Relaxed structures from a DFT study of S on Nb's site at the 1/2⟨111⟩ screw dislocation in Nb (Im-3m)

They can include metastable forms and reference structures, such as a clean host or a free molecule. Learned potentials proposed many of the starting structures, and made any amorphous part.

The defect in the perfect supercell (Nb215S), relaxed in PBEsol with the first 36 atoms held:
216
Lattice="21.3781 0 -0.9448 12.0252 20.8283 0 0 0 8.5031" pbc="T T T"
Nb 8.017 9.257 0
Nb 12.025 11.571 0
Nb 24.05 13.886 0
Nb 20.042 16.2 0
Nb 10.689 9.257 0.945
Nb 6.681 11.571 0.945
Nb 18.706 13.886 0.945
Nb 22.714 16.2 0.945
Nb 9.353 6.943 1.89
Nb 9.353 11.571 1.89
Nb 21.378 13.886 1.89
Nb 21.378 18.514 1.89
Nb 8.017 9.257 2.834
Nb 12.025 11.571 2.834
Nb 24.05 13.886 2.834
Nb 20.042 16.2 2.834
Nb 10.689 9.257 3.779
Nb 6.681 11.571 3.779
Nb 18.706 13.886 3.779
Nb 22.714 16.2 3.779
Nb 9.353 6.943 4.724
Nb 9.353 11.571 4.724
Nb 21.378 13.886 4.724
Nb 21.378 18.514 4.724
Nb 8.017 9.257 5.669
Nb 12.025 11.571 5.669
Nb 24.05 13.886 5.669
Nb 20.042 16.2 5.669
Nb 10.689 9.257 6.614
Nb 6.681 11.571 6.614
Nb 18.706 13.886 6.614
Nb 22.714 16.2 6.614
Nb 9.353 6.943 7.558
Nb 9.353 11.571 7.558
Nb 21.378 13.886 7.558
Nb 21.378 18.514 7.558
Nb 21.347 0.127 -0.886
Nb 25.379 6.941 -0.938
S 19.637 2.304 -0.223
Nb 16.013 0.001 -0.025
Nb 4.019 2.317 0.029
Nb 12.015 2.314 -0.005
Nb 8.017 4.634 0.002
Nb 16.016 4.626 -0.027
Nb 12.028 6.947 -0.008
Nb 20.043 6.881 0.004
Nb 24.039 9.249 0.005
Nb 16.044 9.25 -0.008
Nb 20.042 11.558 0.001
Nb 8.024 13.892 0.004
Nb 16.03 13.885 0
Nb 12.02 16.228 0.005
Nb 28.067 16.205 -0.006
Nb 16.024 18.518 0.009
Nb 24.053 18.511 -0.008
Nb 32.069 18.575 0.006
Nb 20.041 20.824 0.002
Nb 18.727 0.047 0.925
Nb 6.689 2.315 0.943
Nb 14.684 2.312 0.919
Nb 10.686 4.632 0.94
Nb 18.733 4.575 0.913
Nb 6.678 6.947 0.949
Nb 14.703 6.944 0.934
Nb 22.705 6.913 0.936
Nb 18.706 9.235 0.945
Nb 26.718 9.257 0.946
Nb 14.7 11.574 0.945
Nb 22.707 11.565 0.943
Nb 10.687 13.898 0.946
Nb 26.726 13.885 0.946
Nb 30.733 16.22 0.948
Nb 18.704 18.511 0.949
Nb 26.727 18.511 0.934
Nb 22.711 20.825 0.94
Nb 2.664 0.016 0.96
Nb 2.666 4.616 0.957
Nb 14.685 16.21 0.952
Nb 17.369 2.312 1.842
Nb 1.354 2.312 1.901
Nb 9.355 2.315 1.89
Nb 5.351 4.634 1.896
Nb 13.362 4.632 1.872
Nb 21.42 4.646 1.929
Nb 17.373 6.936 1.887
Nb 25.377 6.942 1.897
Nb 21.373 9.233 1.891
Nb 13.368 9.261 1.886
Nb 17.372 11.568 1.892
Nb 25.381 11.569 1.888
Nb 13.353 13.894 1.89
Nb 17.364 16.201 1.891
Nb 25.391 16.197 1.886
Nb 13.351 18.547 1.882
Nb 29.398 18.514 1.889
Nb 17.376 20.824 1.896
Nb 25.386 20.823 1.873
Nb 20.082 2.316 2.705
Nb 16.053 0.001 2.797
Nb 4.03 2.316 2.846
Nb 12.026 2.314 2.82
Nb 8.021 4.631 2.836
Nb 16.055 4.622 2.796
Nb 12.03 6.948 2.827
Nb 20.036 6.914 2.838
Nb 16.043 9.252 2.833
Nb 24.045 9.257 2.839
Nb 20.041 11.563 2.836
Nb 8.02 13.891 2.837
Nb 16.029 13.891 2.836
Nb 12.021 16.226 2.838
Nb 28.067 16.204 2.836
Nb 16.023 18.516 2.844
Nb 24.055 18.51 2.828
Nb 32.061 18.541 2.842
Nb 20.046 20.826 2.836
Nb 12.064 20.811 2.883
Nb 18.725 4.594 3.749
Nb 2.685 0.015 3.794
Nb 18.723 0.034 3.756
Nb 6.684 2.314 3.785
Nb 14.699 2.312 3.751
Nb 2.685 4.615 3.792
Nb 10.691 4.633 3.772
Nb 6.678 6.945 3.783
Nb 14.705 6.943 3.767
Nb 22.712 6.934 3.791
Nb 18.714 9.239 3.784
Nb 26.72 9.261 3.781
Nb 14.7 11.574 3.778
Nb 22.711 11.569 3.778
Nb 10.69 13.895 3.78
Nb 26.726 13.887 3.779
Nb 14.693 16.203 3.785
Nb 18.703 18.512 3.784
Nb 26.728 18.512 3.77
Nb 22.717 20.825 3.773
Nb 21.371 0.049 4.744
Nb 1.337 2.315 4.718
Nb 9.355 2.315 4.719
Nb 17.371 2.314 4.661
Nb 5.35 4.639 4.733
Nb 13.363 4.639 4.702
Nb 21.37 4.582 4.738
Nb 17.384 6.928 4.718
Nb 25.381 6.943 4.733
Nb 21.375 9.241 4.731
Nb 13.367 9.261 4.721
Nb 17.375 11.563 4.729
Nb 25.385 11.573 4.725
Nb 13.36 13.889 4.724
Nb 9.363 16.216 4.733
Nb 17.367 16.195 4.727
Nb 25.392 16.197 4.721
Nb 13.358 18.526 4.743
Nb 29.407 18.528 4.722
Nb 17.376 20.819 4.736
Nb 25.388 20.818 4.703
Nb 16.033 0.004 5.635
Nb 16.035 4.623 5.633
Nb 4.026 2.318 5.683
Nb 12.016 2.315 5.653
Nb 20.046 2.314 5.664
Nb 8.02 4.631 5.671
Nb 24.036 4.63 5.694
Nb 12.028 6.95 5.659
Nb 20.052 6.887 5.684
Nb 16.046 9.248 5.668
Nb 24.043 9.251 5.669
Nb 20.046 11.558 5.672
Nb 8.023 13.892 5.674
Nb 16.033 13.881 5.672
Nb 12.025 16.218 5.679
Nb 28.072 16.206 5.67
Nb 16.026 18.516 5.681
Nb 24.052 18.508 5.66
Nb 32.075 18.571 5.687
Nb 20.045 20.826 5.672
Nb 2.658 0.005 6.64
Nb 18.693 0.05 6.607
Nb 6.686 2.315 6.618
Nb 14.64 2.314 6.567
Nb 10.686 4.636 6.609
Nb 18.694 4.579 6.6
Nb 6.675 6.948 6.618
Nb 14.707 6.943 6.6
Nb 22.709 6.922 6.626
Nb 18.716 9.225 6.621
Nb 26.718 9.262 6.616
Nb 14.703 11.567 6.614
Nb 22.713 11.566 6.612
Nb 10.695 13.899 6.616
Nb 26.727 13.887 6.616
Nb 14.69 16.208 6.616
Nb 30.741 16.23 6.624
Nb 18.699 18.509 6.619
Nb 26.731 18.512 6.601
Nb 22.711 20.822 6.61
Nb 1.393 2.317 7.541
Nb 17.265 2.314 7.499
Nb 13.352 4.635 7.54
Nb 25.377 20.822 7.54
Nb 5.343 0.001 7.567
Nb 9.351 2.314 7.557
Nb 21.353 4.508 7.606
Nb 5.343 4.631 7.567
Nb 17.385 6.904 7.56
Nb 21.373 9.231 7.562
Nb 13.367 9.259 7.554
Nb 17.378 11.564 7.562
Nb 25.383 11.571 7.557
Nb 13.36 13.892 7.559
Nb 17.362 16.195 7.562
Nb 25.391 16.198 7.555
Nb 13.355 18.541 7.575
Nb 29.409 18.55 7.56
